We ran PET-OMAD-S (machine-learned potential) on Mg₂Pd₃O₈ (#186) (in the Mg₂Ni₃O₈ lattice) and found that its lowest zone-centre optic mode frequency (negative when imaginary) is 81.04 cm-1. We ran LDA on CoNi₃Si₄ (#146) (in the PtNi₃Si₄ lattice) and found that its calculated Eg is 0.00 eV.